formula  symmetry  case  functional  remark  electron affinity χ [eV]  experiment
HfPdSi  P21/m  (010) surface, 3.9 Å film  HSE06 hybrid DFT  -  4.2  -
CoIrLaO6(11-20) surface  P312  10.1 Å film  HSE06 hybrid DFT  doubtful: this k-mesh is coarse for a metal  6.1  -
InSbSSe2  -  free-standing 2D crystal  HSE06 hybrid DFT  doubtful  4.4  -
gallium(III) phosphide (GaP)  P4_2/mnm  (001) slab, 3.8 Å film  r2SCAN meta-GGA  -  3.7  GaP (cubic, F-43m): electron affinity 3.8 eV
TeAsCl  -  free-standing 2D crystal  N12  doubtful  3.3  -
CuScSSe(100) surface  C2/m  6.2 Å film  r2SCAN+D3(BJ)  -  3.9  -
ordered In0.25Al0.75P0.5As0.5(11-20) surface  R3m  4.0 Å film  rev-vdW-DF2  -  3.7  -
NiPt2Ti3Si3(010) surface  Imm2  12.2 Å film  r2SCAN+rVV10  -  4.2  -